When L12 Pd<sub>3</sub>Au is calculated with GGA-PBEsol, the lowest zone-centre optic mode frequency (negative when imaginary) is 131.1 cm⁻¹.
We ran WC on rock-salt zinc(II) oxide (Fm-3m) (ε<sub>biax</sub> = +0.8% in the (001) plane) and found that its harmonic average of the effective mass of holes over crystal directions is 0.754 m₀. When unstrained ZnO (P63mc) is measured, the hole mass is 0.59 m_e (overall value).